Simulation summary

Within r²SCAN, a Zn atom (bonded to 3 O; to 4 O without the defect; 1.58 Å from the defect) at an O vacancy (charge 0; the missing O was bonded to 1 Ga and 2 Zn; nearest metals Zn at 1.6 Å, Zn at 1.6 Å, Ga at 1.6 Å, Zn at 3.3 Å and Zn at 3.4 Å) in amorphous oxide of Ga and Zn in the atomic ratio 1:2 (remark: not checked against measurements; a learned potential made the glass; with the core hole its sign may differ) is found to have an initial-state Zn 1s core-level binding energy shift relative to the Zn average in the defect-free film of 0.55 eV and a Zn 1s BE shift (initial state only, same atom, defective minus pristine) of 0.91 eV.

Within r²SCAN, a Zn atom (bonded to 5 O; 3.47 Å from the defect) at interstitial H (charge -1; as H on metal; nearest metals Zn at 1.7 Å, In at 1.9 Å, Zn at 2.7 Å, Zn at 2.8 Å and Zn at 3.0 Å) in amorphous oxide of In and Zn in the atomic ratio 1:5 (remark: not checked against measurements; a learned potential made the glass; usually not the lowest form at this charge; includes a lasting rearrangement of the glass; without the cell's charged background, about 0.2 eV higher per unit of positive charge; with the core hole its sign may differ) is found to have an initial-state Zn 1s core-level binding energy shift relative to the Zn average in the defect-free film of -0.33 eV and a Zn 1s BE shift (initial state only, same atom, defective minus pristine) of -0.06 eV.

A Zn atom (bonded to 4 O; 3.99 Å from the defect) at an O vacancy holding one H (charge -1; as H on metal; the missing O was bonded to 4 Zn; nearest metals Zn at 1.6 Å, Zn at 1.8 Å, Zn at 2.1 Å, Zn at 2.3 Å and Zn at 3.1 Å) in amorphous oxide of Ga and Zn in the atomic ratio 1:5 was studied in r²SCAN (remark: not checked against measurements; a learned potential made the glass; it may ionize in a larger cell; metals trap two of the electrons, and in HSE06 such forms are almost never as stable as charge +1; without the cell's charged background, about 0.2 eV higher per unit of positive charge; with the core hole its sign may differ), where its initial-state Zn 1s core-level binding energy shift relative to the Zn average in the defect-free film equals -0.04 eV and its Zn 1s BE shift (initial state only, same atom, defective minus pristine) equals 0.14 eV.

Within r²SCAN, a Zn atom (bonded to 4 O; 3.99 Å from the defect) at interstitial H (charge -1; as a hydroxyl; nearest metals Zn at 2.4 Å, Zn at 2.5 Å, Zn at 2.6 Å, Zn at 2.8 Å and In at 3.3 Å) in amorphous In-Zn oxide (In:Zn = 1:1) (remark: not checked against measurements; a learned potential made the glass; it may ionize in a larger cell; metals trap two of the electrons, and in HSE06 such forms are almost never as stable as charge +1; without the cell's charged background, about 0.2 eV higher per unit of positive charge; with the core hole its sign may differ) is found to have an initial-state Zn 1s core-level binding energy shift relative to the Zn average in the defect-free film of 0.30 eV and a Zn 1s BE shift (initial state only, same atom, defective minus pristine) of 0.12 eV.

A Zn atom (bonded to 4 O; 3.84 Å from the defect) at an O vacancy holding two H (charge +2; as one H on metal and a hydroxyl; the missing O was bonded to 3 In and 1 Zn; nearest metals In at 2.2 Å, In at 2.4 Å, Zn at 2.5 Å, In at 3.1 Å and In at 3.2 Å) in a-InGaZnO (In:Ga:Zn = 1:3:6) was studied in r²SCAN (remark: not checked against measurements; a learned potential made the glass; without the cell's charged background, about 0.2 eV higher per unit of positive charge; with the core hole its sign may differ), where its initial-state Zn 1s core-level binding energy shift relative to the Zn average in the defect-free film equals 0.07 eV and its Zn 1s BE shift (initial state only, same atom, defective minus pristine) equals -0.17 eV.

Within r²SCAN, a Zn atom (bonded to 4 O; 3.38 Å from the defect) at interstitial H (charge -1; as a hydroxyl; nearest metals Ga at 2.3 Å, Zn at 2.6 Å, Ga at 2.6 Å, In at 2.8 Å and In at 2.8 Å) in a-InGaZnO (In:Ga:Zn = 2:1:3) (remark: not checked against measurements; a learned potential made the glass; metals trap two of the electrons, and in HSE06 such forms are almost never as stable as charge +1; includes a lasting rearrangement of the glass; without the cell's charged background, about 0.2 eV higher per unit of positive charge; with the core hole its sign may differ) is found to have an initial-state Zn 1s core-level binding energy shift relative to the Zn average in the defect-free film of -0.13 eV and a Zn 1s BE shift (initial state only, same atom, defective minus pristine) of 0.25 eV.

A Zn atom (bonded to 5 O; 3.90 Å from the defect) at an O vacancy (charge +2; the missing O was bonded to 3 Ga; nearest metals Ga at 2.6 Å, Ga at 2.7 Å, Ga at 2.8 Å, Ga at 3.0 Å and Ga at 3.4 Å) in amorphous Ga-Zn oxide (Ga:Zn = 5:1) was studied in r²SCAN (remark: not checked against measurements; a learned potential made the glass; without the cell's charged background, about 0.2 eV higher per unit of positive charge; with the core hole its sign may differ), where its initial-state Zn 1s core-level binding energy shift relative to the Zn average in the defect-free film equals -0.10 eV and its Zn 1s BE shift (initial state only, same atom, defective minus pristine) equals 0.03 eV.

A Zn atom (neighbours O at 1.93, 1.94 and 2.05 Å; H at 1.62 Å; nearest metal Ga at 3.11 Å; 1.62 Å from the defect) at an O vacancy holding one H (charge -1; as H on metal; the missing O was bonded to 2 Ga and 1 Zn; nearest metals Ga at 1.5 Å, Ga at 1.7 Å, Zn at 2.3 Å, Ga at 3.2 Å and Ga at 3.3 Å) in a-InGaZnO (In:Ga:Zn = 1:3:2) was studied in r²SCAN (remark: not checked against measurements; a learned potential made the glass; metals trap two of the electrons, and in HSE06 such forms are almost never as stable as charge +1; without the cell's charged background, about 0.2 eV higher per unit of positive charge; with the core hole its sign may differ), where its initial-state Zn 1s core-level binding energy shift relative to the Zn average in the defect-free film equals 0.09 eV and its Zn 1s BE shift (initial state only, same atom, defective minus pristine) equals 0.19 eV.

Within r²SCAN, a Zn atom (bonded to 4 O; to 5 O without the defect; 2.85 Å from the defect) at interstitial H (charge -1; as a hydroxyl; nearest metals Zn at 2.5 Å, In at 2.6 Å, Zn at 2.9 Å, In at 2.9 Å and Zn at 3.4 Å) in a-InGaZnO (In:Ga:Zn = 1:1:4) (remark: not checked against measurements; a learned potential made the glass; metals trap two of the electrons, and in HSE06 such forms are almost never as stable as charge +1; includes a lasting rearrangement of the glass; without the cell's charged background, about 0.2 eV higher per unit of positive charge; with the core hole its sign may differ) is found to have an initial-state Zn 1s core-level binding energy shift relative to the Zn average in the defect-free film of 0.64 eV and a Zn 1s BE shift (initial state only, same atom, defective minus pristine) of 0.48 eV.

A Zn atom (bonded to 4 O; 2.40 Å from the defect) at interstitial H (charge -1; as H on metal; nearest metals Zn at 1.6 Å, Ga at 1.8 Å, Zn at 2.4 Å, Ga at 3.0 Å and Zn at 3.1 Å) in amorphous Ga-Zn oxide (Ga:Zn = 1:1) was studied in r²SCAN (remark: not checked against measurements; a learned potential made the glass; usually not the lowest form at this charge; without the cell's charged background, about 0.2 eV higher per unit of positive charge; with the core hole its sign may differ), where its initial-state Zn 1s core-level binding energy shift relative to the Zn average in the defect-free film equals -0.29 eV and its Zn 1s BE shift (initial state only, same atom, defective minus pristine) equals -0.18 eV.

Within r²SCAN, a Zn atom (bonded to 4 O; 3.42 Å from the defect) (the lower in shift of 2 such) at an O vacancy holding one H (charge -1; as H on metal; the missing O was bonded to 4 Zn; nearest metals Zn at 1.8 Å, Zn at 1.8 Å, Zn at 2.0 Å, Zn at 2.1 Å and Zn at 2.9 Å) in amorphous oxide of In and Zn in the atomic ratio 1:2 (remark: not checked against measurements; a learned potential made the glass; it may ionize in a larger cell; metals trap two of the electrons, and in HSE06 such forms are almost never as stable as charge +1; without the cell's charged background, about 0.2 eV higher per unit of positive charge; with the core hole its sign may differ) is found to have an initial-state Zn 1s core-level binding energy shift relative to the Zn average in the defect-free film of -0.14 eV and a Zn 1s BE shift (initial state only, same atom, defective minus pristine) of 0.08 eV.

Within r²SCAN, a Zn atom (bonded to 4 O; 1.96 Å from the defect) at an O vacancy with one H 3.9 Å away (charge +1; as H on metal; the missing O was bonded to 1 In and 3 Zn; the metals nearest to the vacant site are Zn at 2.0 Å, Zn at 2.1 Å, Zn at 2.4 Å, In at 2.5 Å and In at 3.0 Å) in a-InGaZnO (In:Ga:Zn = 3:1:1) (remark: not checked against measurements; a learned potential made the glass; without the cell's charged background, about 0.2 eV higher per unit of positive charge; with the core hole its sign may differ) is found to have an initial-state Zn 1s core-level binding energy shift relative to the Zn average in the defect-free film of 0.23 eV and a Zn 1s BE shift (initial state only, same atom, defective minus pristine) of 0.41 eV.

A Zn atom (bonded to 4 O; 2.27 Å from the defect) at interstitial H (charge -1; as a hydroxyl; nearest metals Zn at 2.3 Å, Zn at 2.4 Å, Zn at 2.5 Å, In at 2.9 Å and Zn at 2.9 Å) in amorphous In-Ga-Zn oxide (In:Ga:Zn = 5:1:6) was studied in r²SCAN (remark: not checked against measurements; a learned potential made the glass; it may ionize in a larger cell; metals trap two of the electrons, and in HSE06 such forms are almost never as stable as charge +1; includes a lasting rearrangement of the glass; without the cell's charged background, about 0.2 eV higher per unit of positive charge; with the core hole its sign may differ), where its initial-state Zn 1s core-level binding energy shift relative to the Zn average in the defect-free film equals 0.13 eV and its Zn 1s BE shift (initial state only, same atom, defective minus pristine) equals -0.29 eV.

Within r²SCAN, a Zn atom (bonded to 4 O; 3.82 Å from the defect) at interstitial H (charge +1; as a hydroxyl; nearest metals Ga at 2.5 Å, In at 2.7 Å, In at 3.0 Å, Zn at 3.0 Å and Ga at 3.1 Å) in amorphous In-Ga-Zn oxide (In:Ga:Zn = 1:2:1) (remark: not checked against measurements; a learned potential made the glass; without the cell's charged background, about 0.2 eV higher per unit of positive charge; with the core hole its sign may differ) is found to have an initial-state Zn 1s core-level binding energy shift relative to the Zn average in the defect-free film of 0.13 eV and a Zn 1s BE shift (initial state only, same atom, defective minus pristine) of 0.02 eV.

Within r²SCAN, a Zn atom (bonded to 4 O; 2.87 Å from the defect) at interstitial H (charge +1; as a hydroxyl; nearest metals Zn at 2.2 Å, Zn at 2.5 Å, In at 2.7 Å, In at 2.8 Å and Zn at 2.8 Å) in amorphous oxide of In and Zn in the atomic ratio 1:3 (remark: not checked against measurements; a learned potential made the glass; without the cell's charged background, about 0.2 eV higher per unit of positive charge; with the core hole its sign may differ) is found to have an initial-state Zn 1s core-level binding energy shift relative to the Zn average in the defect-free film of -0.09 eV and a Zn 1s BE shift (initial state only, same atom, defective minus pristine) of 0.01 eV.

A Zn atom (bonded to 5 O and 1 H; to 4 O without the defect; 1.91 Å from the defect) at interstitial H (charge -1; as H on metal; nearest metals Zn at 1.6 Å, Zn at 1.9 Å, Ga at 2.5 Å, Zn at 2.6 Å and Ga at 3.0 Å) in a-InGaZnO (In:Ga:Zn = 1:1:2) was studied in r²SCAN (remark: not checked against measurements; a learned potential made the glass; usually not the lowest form at this charge; without the cell's charged background, about 0.2 eV higher per unit of positive charge; with the core hole its sign may differ), where its initial-state Zn 1s core-level binding energy shift relative to the Zn average in the defect-free film equals -0.20 eV and its Zn 1s BE shift (initial state only, same atom, defective minus pristine) equals -0.13 eV.

Within r²SCAN, a Zn atom (bonded to 4 O; 3.50 Å from the defect) at an O vacancy holding one H (charge -1; as H on metal; the missing O was bonded to 1 In and 2 Ga; nearest metals In at 1.8 Å, Ga at 1.8 Å, Ga at 2.4 Å, Ga at 3.2 Å and Ga at 3.3 Å) in a-InGaZnO (In:Ga:Zn = 1:4:1) (remark: not checked against measurements; a learned potential made the glass; metals trap two of the electrons, and in HSE06 such forms are almost never as stable as charge +1; without the cell's charged background, about 0.2 eV higher per unit of positive charge; with the core hole its sign may differ) is found to have an initial-state Zn 1s core-level binding energy shift relative to the Zn average in the defect-free film of 0.09 eV and a Zn 1s BE shift (initial state only, same atom, defective minus pristine) of -0.09 eV.

Within r²SCAN, a Zn atom (neighbours O at 1.92, 1.98, 2.08 and 2.11 Å; nearest metal Zn at 2.87 Å) in a-InGaZnO (In:Ga:Zn = 2:3:1) (defect-free quenched configuration #8) (remark: not checked against measurements; a learned potential made the glass) is found to have an initial-state Zn 1s core-level binding energy shift relative to the Zn average in the defect-free film of 0.10 eV.

Within r²SCAN, a Zn atom (bonded to 4 O; 3.00 Å from the defect) at an O vacancy holding two H (charge 0; as two H on metals; the missing O was bonded to 3 In; nearest metals In at 2.0 Å, In at 2.1 Å, In at 2.2 Å, In at 3.3 Å and Zn at 3.3 Å) in amorphous oxide of In and Zn in the atomic ratio 5:1 (remark: not checked against measurements; a learned potential made the glass; with the core hole its sign may differ) is found to have an initial-state Zn 1s core-level binding energy shift relative to the Zn average in the defect-free film of 0.35 eV and a Zn 1s BE shift (initial state only, same atom, defective minus pristine) of 0.30 eV.

A Zn atom (bonded to 4 O; 3.10 Å from the defect) at interstitial H (charge -1; as H on metal; nearest metals Ga at 1.7 Å, In at 1.8 Å, Zn at 3.0 Å, In at 3.0 Å and Zn at 3.1 Å) in a-InGaZnO (In:Ga:Zn = 2:1:2) was studied in r²SCAN (remark: not checked against measurements; a learned potential made the glass; usually not the lowest form at this charge; includes a lasting rearrangement of the glass; without the cell's charged background, about 0.2 eV higher per unit of positive charge; with the core hole its sign may differ), where its initial-state Zn 1s core-level binding energy shift relative to the Zn average in the defect-free film equals -0.11 eV and its Zn 1s BE shift (initial state only, same atom, defective minus pristine) equals -0.24 eV.

A Zn atom (bonded to 4 O; 3.65 Å from the defect) at an O vacancy (charge +2; the missing O was bonded to 3 In and 1 Ga; nearest metals In at 2.0 Å, In at 2.2 Å, Ga at 2.4 Å, In at 2.8 Å and Zn at 3.6 Å) in amorphous InGaZnO4 of low density (4.75 g/cm³) was studied in r²SCAN (remark: not checked against measurements; a learned potential made the glass; includes a lasting rearrangement of the glass; without the cell's charged background, about 0.2 eV higher per unit of positive charge; with the core hole its sign may differ), where its initial-state Zn 1s core-level binding energy shift relative to the Zn average in the defect-free film equals 0.29 eV and its Zn 1s BE shift (initial state only, same atom, defective minus pristine) equals -0.01 eV.

A Zn atom (bonded to 4 O; 3.71 Å from the defect) at an O vacancy (charge +2; the missing O was bonded to 2 Ga and 1 Zn; nearest metals Zn at 2.6 Å, Zn at 3.0 Å, Ga at 3.1 Å, Ga at 3.2 Å and Ga at 3.6 Å) in amorphous oxide of Ga and Zn in the atomic ratio 2:1 was studied in r²SCAN (remark: not checked against measurements; a learned potential made the glass; without the cell's charged background, about 0.2 eV higher per unit of positive charge; with the core hole its sign may differ), where its initial-state Zn 1s core-level binding energy shift relative to the Zn average in the defect-free film equals -0.47 eV and its Zn 1s BE shift (initial state only, same atom, defective minus pristine) equals -0.03 eV.

Within r²SCAN, a Zn atom (bonded to 4 O; to 5 O without the defect; 3.64 Å from the defect) at an O vacancy (charge +2; the missing O was bonded to 1 In, 1 Ga and 1 Zn; nearest metals Ga at 1.8 Å, Zn at 2.1 Å, In at 2.4 Å, Zn at 3.3 Å and In at 3.4 Å) in a-InGaZnO (In:Ga:Zn = 5:1:3) (remark: not checked against measurements; a learned potential made the glass; without the cell's charged background, about 0.2 eV higher per unit of positive charge; with the core hole its sign may differ) is found to have an initial-state Zn 1s core-level binding energy shift relative to the Zn average in the defect-free film of 0.01 eV and a Zn 1s BE shift (initial state only, same atom, defective minus pristine) of 0.23 eV.